First-principles data

HSE06 (relaxed in HSE06) predicts that nitrogen substituting for oxygen in amorphous indium gallium zinc oxide (In:Ga:Zn = 2:2:1) (parent site O, CN = 3: Ga (1.83 Å), Zn (1.99 Å), In (2.18 Å)) (remark: a learned potential made the glass; not checked against measurements, and a related check on crystals missed; one site in one model) has an E_CBM - E(+/0) of 0.88 eV, an E_CBM - E(0/-) of 0.77 eV, an E(+/-) - E_VBM of 1.63 eV, an E(+/0) - E_VBM of 1.58 eV and an E(0/-) - E_VBM of 1.69 eV.

HISS predicts that the O-site N dopant in a-InGaZnO4 (parent site O, CN = 3: Ga (1.86 Å), Zn (1.97 Å), In (2.21 Å)) (remark: a learned potential made the glass; not checked against measurements, and a related check on crystals missed; one site in one model) has an E_CBM - E(+/-) of 1.01 eV and an E(+/-) - E_VBM of 2.54 eV.

HISS gives N on O's site in amorphous In-Ga oxide (In:Ga = 2:1) (at an O site originally bonded to Ga at 1.85 Å, Ga at 1.87 Å, In at 2.30 Å) (remark: a learned potential made the glass; not checked against measurements, and a related check on crystals missed; a single hole may be bound too weakly; one site in one model; may include the glass's own relaxation) an E_CBM - E(+/0) of 1.50 eV, an E_CBM - E(0/-) of 0.45 eV, an E(+/0) - E_VBM of 1.82 eV and an E(0/-) - E_VBM of 2.87 eV.

HISS predicts that oxygen interstitial defect in amorphous In-Ga-Zn oxide of metal composition In:Ga:Zn = 2:3:1 (peroxo species when q = 0, r(O–In) = 2.11, 2.17 Å and, for the partner atom, r(O′–In) = 2.12, 2.12 Å) (remark: a learned potential made the glass; not checked against measurements, and a related check on crystals missed; a single hole may be bound too weakly; one site in one model; a lower form of another sort isn't counted) has an E_CBM - E(0/-) of 1.39 eV, an E_CBM - E(-/2-) of 2.09 eV, an E(0/-) - E_VBM of 2.09 eV and an E(-/2-) - E_VBM of 1.39 eV.

DD-PBE0 gives interstitial O2 in a-InGaZnO with In:Ga:Zn = 1:4:1 (site by a void, relaxed structure for q = 0: triplet O2, r(O–In) = 2.62 Å at one end, no O–metal bond at the other) (remark: a learned potential made the glass; not checked against measurements, and a related check on crystals missed; one site in one model; includes a lasting rearrangement of the glass) an E_CBM - E(0/2-) of 1.54 eV and an E_CBM - E(0/-) of 1.80 eV.

DD-PBE0 gives H_O (one H on an O site) in amorphous In-Ga-Zn oxide with In:Ga:Zn = 1:3:2 (mean across sites) (remark: a learned potential made the glass; not checked against measurements; some of its traps are shallow in r2SCAN, and may ionise in a larger cell) an E_CBM - E(+/-) of 0.11 eV and a position of the +1/-1 charge-state transition below the conduction band bottom, once each charge state has taken any downhill hop of -0.02 eV.

DFT-r2SCAN predicts that chlorine substituting for oxygen in amorphous indium gallium zinc oxide (In:Ga:Zn = 1:3:6) (O site originally coordinated by four Zn atoms at 1.93, 1.98, 2.00 and 2.11 Å) (remark: a learned potential made the glass; not checked against measurements; one site in one model; in a larger cell the conduction band may take its electrons) has an E_CBM - E(+/-) of -1.14 eV.

HSE06 (relaxed in HSE06) predicts that nitrogen substituting for oxygen in amorphous indium gallium zinc oxide (In:Ga:Zn = 10:1:1) (original O-site coordination: 1 Ga + 2 In at 1.84, 2.04 and 2.14 Å, respectively) (remark: a learned potential made the glass; not checked against measurements, and a related check on crystals missed; the RPA puts such levels lower in energy; one site in one model) has an E_CBM - E(+/-) of 0.64 eV.